Calculated properties

RhAu8 in I4/mmm, tetragonal, (001) surface plane, 6.1 Å thick film / DFT-HSE06 / N(E) within ~0.2 eV of EF 0.245 states/eV per atom